Calculated properties

HfO2/SiO2 on Si0.5Ge0.5(001) strained to Si, Si atom (bonded to 1 H at 1.49 Å, 2 Si at 2.37 to 2.43 Å and 1 Ge at 2.41 Å; 0.5 Å into the Si0.5Ge0.5 from the Si0.5Ge0.5/SiO2 interface at the channel's upper face) in a stack by HSE06 ΔSCF (remark: atoms' shifts narrowly missed their lab check; one small model of the interface; the alloy is an ordered stand-in; the frozen core made Si's shifts 12% too large in test molecules) → Si 2p XPS peak shift toward higher binding energy from the average position inside the Si0.5Ge0.5 0.19 eV
InGaZnO4 (space group P2/m), Co on Ga's site, Ga and Zn ordered in rows, charge +1, spin 3/2, about Cs symmetry, nucleus: O with 1 Co at 1.86 Å, 2 Zn at 2.01 Å and 1 Ga at 2.16 Å, 1.86 Å from the atom with the most spin by HSE06 (remark: the ground state is unsure; the sign means little, as η is near 1) → CQ(¹⁷O) -4.59 MHz, asymmetry parameter η 0.97
reaction N2* → 2 N* on Si-terminated HfSi(210) (axes b < c < a) by r2SCAN+rVV10//rev-vdW-DF2 (remark: not checked against measurements) → reaction energy with each species adsorbed separately -2.11 eV
silver ad-atom on a single freestanding sheet of 2H-phase MoS2 by HSE06 (remark: not checked against measurements) → binding energy of the free neutral atom to the sheet (positive if bound) 0.36 eV
bare Cu(100) substrate, ordered monolayer of the phosphonic acid C8H19O3P (R-PO(OH)2 → RPO3H* + ½ H2, R = octyl), 3.94 molecules/nm², 1 per cell by rev-vdW-DF2 (remark: this kind of calculation missed its lab check) → monolayer thickness (top atom of the uncoated surface to top atom of the molecules, excluding H) 10.0 Å
bare, unpassivated (110) NiAl, surface Ni atom (bonded to H, 6 Al and 4 Ni, and to Ge of the adsorbate; level with the adsorbate-free surface's top heavy atom; one of 2 alike) beside reacted GeH4 (split into GeH3 (on Ni) and H (on Ni)), at a coverage of 1.08/nm² by RPBE ΔSCF on r2SCAN+rVV10 geometries (remark: its lab check passed, but had no case like this; other products may be lower) → Ni 2p3/2 core-electron binding energy (CEBE) from EF on a scale anchored to one measured line 853.00 eV, Ni 2p3/2 chemical shift referenced to the substrate's own Ni 2p3/2 line 0.13 eV
monoclinic (P21/c) HfO2 with La on 3.12% of cation sites and F on 1.56% of anion sites, σ = 0, single SQS configuration, Hf31LaO63F by r²SCAN (remark: not checked against measurements) → min(apc, bpc, cpc) 5.139 Å, intermediate-length cell edge in the pseudocubic setting 5.198 Å, longest cell edge in the pseudocubic setting 5.312 Å
BHCl(ads) → BH(ads) + Cl(ads) on the Ir(111) surface by r2SCAN+rVV10//rev-vdW-DF2 (remark: the same calculation in rev-vdW-DF2 missed its lab check) → activation barrier relative to the adsorbed reactant 0.09 eV